Compound; Symmetry; Functional; G_VRH [GPa]; Young's modulus (Voigt–Reuss–Hill average) [GPa]; Elastic stiffness constant C11 [GPa]; Elastic stiffness constant C12 [GPa]; Elastic stiffness constant C13 [GPa]; Elastic stiffness constant C33 [GPa]
MgSc2Si2; P4/mbm; PET-OMat-S (machine-learned potential); 56.69; 139.7; 152.1; 39.28; 71.78; 113.0